crystal, space group, method, remark, calculated optical gap by G0W0 and the Bethe-Salpeter equation [eV]
Cs2Ag2ZrTe4, C222, G0W0 with the Bethe-Salpeter equation (from r2SCAN), "estimated for the indirect exciton, with the direct one at 2.50 eV", 2.14
Ba2SrWO6, C2/m, G0W0 with the Bethe-Salpeter equation (from r2SCAN), "estimated for the indirect exciton, with the direct one at 3.94 eV", 3.81